According to r2SCAN meta-GGA, hexagonal Gd3Ni7B2 (space group P63/mmc) has an elastic shear modulus of 69.9 GPa, a Young's modulus of elasticity of 180 GPa, a Poisson's ratio σ of 0.29, a density ρ of 9.44 g/cm^3, a bulk modulus under hydrostatic loading of 143 GPa and an AU of 0.03.
At the r2SCAN+rVV10 level, hexagonal TlScTe2 (space group P63/mmc) shows a VB1–VB2 splitting of 0.70 eV.
At the r2SCAN meta-GGA level, monoclinic Pd4AgBi (space group C2/m) shows an ε1 at 633 nm of -8.8 and an Im(ε) at 633 nm of 17.
At the r2SCAN meta-GGA level, monoclinic AuSbOSe (space group P21) shows an electron band mass of 1.50 m_e.
At the r2SCAN+U level, monoclinic Ca2MgFeO6 (space group C2/m) shows a calcium electric field gradient (Vzz) of -1.77 ×10²¹ V/m², a η of the EFG at Ca of 0.35, a modulus of the calcium nuclear quadrupole coupling e²Qq/h of 1.75 MHz, a maximum calcium nuclear quadrupole resonance (NQR) frequency of 0.370 MHz, a magnesium electric field gradient (Vzz) of -0.16 ×10²¹ V/m² and a η of the EFG at Mg of 0.56.
At the r2SCAN meta-GGA level, Sc4ZrIn3 (space group I4/mmm) shows an average Bader volume of Sc of 13.9 Å^3, an average Bader volume of Zr of 28.3 Å^3 and an average Bader volume of In of 32.0 Å^3.
At the r2SCAN meta-GGA level, Y3ScP4 (space group Cmmm) shows an interband contribution to ε2 at 3 eV of 9.7 and an interband contribution to ε2 at 5 eV of 7.8.
At the r2SCAN+rVV10 level, monoclinic Rb5ClF4 (space group C2/m) shows a volume per atom of 24 Å3/atom.
At the HSE06 hybrid DFT level, Ba6SbP3 (space group P21/m) shows a computed Eg (direct) of 1.09 eV, a computed band gap including spin-orbit coupling of 1.05 eV and a computed Eg^dir (with SOC) of 1.05 eV.
At the r2SCAN meta-GGA level, cubic Cs4TlCa3F12 (space group Im-3m) shows a magnetic moment per atom of 0.0 Bohr magnetons per atom.
At the r2SCAN meta-GGA level, tetragonal Ag6ZnIn (space group P4/mmm) shows an avg. Im ε_inter for λ from 800 to 2500 nm of 22.
At the r2SCAN meta-GGA level, CaMg2In2 (space group I4/mmm) (remark: elastically unstable) shows a density ρ of 3.98 g/cm^3.
According to r2SCAN+rVV10 shifted to the HSE06 gap, triclinic C22H24O16Sm2 (space group P-1) has a n (λ = 589 nm, E at 10° to a) of 1.58, a refractive index at 589 nm in a direction 31° from the b axis of 1.81 and a RI at 589 nm (41° from the c axis) of 1.83.
According to r2SCAN+rVV10, CaLa2ZrAs4 (space group P2/m) has a wavelength at the reflectance minimum of 500 nm and a reflectance R(λ_dip) of 34 %.
According to r2SCAN meta-GGA, tetragonal V2CoPtH (space group P4/mmm) has a heat of formation of -0.4 eV per atom.
According to r2SCAN meta-GGA, triclinic Gd2W4O15 (space group P-1) has a heat of formation of -2.7 eV per atom.